DFT results

We ran HISS on AlCu in Pm-3m and found that its N(E) within ~0.2 eV of EF is 0.280 states/eV per atom and its average band velocity magnitude at EF is 9.107 10⁵ m/s. We ran HSE03 on Al3GaAs2P2 in P3m1 and found that its calculated band gap is 1.9 eV.